Computed values

rock-salt BaSe, (210) facet, outermost layer half a layer of BaSe, subsurface BaSe; r2SCAN+rVV10; energy of filled surface states above the top of the valence band 0.37 eV; half the trace of the surface stress tensor (tensile positive) 0.4 N/m
Li2CdSiO4 (Pmn2_1), (010) facet, outermost layer Li2O2, subsurface O; r2SCAN; energy of filled surface states above the top of the valence band 0.16 eV; half the trace of the surface stress tensor (tensile positive) -0.1 N/m
LaPdSbO6 (P-31c), (0001) facet, outermost layer half a layer of La, subsurface 3 O; r2SCAN; energy of filled surface states above the top of the valence band 0.43 eV; half the trace of the surface stress tensor (tensile positive) -1.6 N/m
Sr2MgBiSb (Cmc2_1), (100) facet, outermost layer Sr2MgBiSb, subsurface Sr2MgBiSb; r2SCAN+rVV10; energy of filled surface states above the top of the valence band 0.13 eV; lowest empty surface level below the bottom of the conduction band 0.14 eV; half the trace of the surface stress tensor (tensile positive) 0.1 N/m
SrCu2O2 (I4_1/amd), (001) facet, outermost layer half a layer of SrO2, subsurface 2 Cu; r2SCAN; energy of filled surface states above the top of the valence band 0.17 eV; lowest empty surface level below the bottom of the conduction band 0.46 eV; half the trace of the surface stress tensor (tensile positive) 0.4 N/m
Y2Si2O7 (P21/m), (103) surface, ending in SiO2 over Y2O3; r2SCAN; energy of filled surface states above the top of the valence band 1.11 eV; lowest empty surface level below the bottom of the conduction band 1.38 eV; half the trace of the surface stress tensor (tensile positive) 0.6 N/m
BaMn3(P2O7)2 (P2_1/c), (010) facet, outermost layer O (out of MnO3), subsurface PO, O, MnO2 (out of MnO3) and O; r2SCAN+U; energy of filled surface states above the top of the valence band 0.56 eV; half the trace of the surface stress tensor (tensile positive) 0.2 N/m
Rb3SmP2S8 (P21), (10-2) surface, ending in Rb over 2 S, S (out of PS2), Rb, PS (out of PS2) and P; r2SCAN+rVV10 (remark: 4f levels left out); energy of filled surface states above the top of the valence band 0.16 eV; half the trace of the surface stress tensor (tensile positive) 0.1 N/m
Rb2SiF6 (Fm-3m), (331) facet, outermost layer 2 F, subsurface Rb; r2SCAN; energy of filled surface states above the top of the valence band 0.45 eV; half the trace of the surface stress tensor (tensile positive) 0.1 N/m
olivine-type CaYGaO4, (010) facet, outermost layer half a layer of Ca, subsurface O; r2SCAN; energy of filled surface states above the top of the valence band 0.65 eV; lowest empty surface level below the bottom of the conduction band 0.28 eV; half the trace of the surface stress tensor (tensile positive) 0.9 N/m
brannerite-type MgV2O6 (C2/m), (20-1) facet, outermost layer O, subsurface V; r2SCAN; energy of filled surface states above the top of the valence band 0.33 eV; half the trace of the surface stress tensor (tensile positive) 0.7 N/m
NaPr2OsO6 (P21/c), (11-3) surface, ending in O over 2 O; r2SCAN (remark: 4f levels left out); energy of filled surface states above the top of the valence band 0.58 eV; lowest empty surface level below the bottom of the conduction band 0.16 eV; half the trace of the surface stress tensor (tensile positive) 0.3 N/m